Computed values

Crystal & Symmetry & Case & Functional & Work function Φ [eV] \\
\hline
monoclinic CoCaTeO$_{5}$ & C2/c & (010) face, 9.2 Å film & PBEsol & 4.91 \\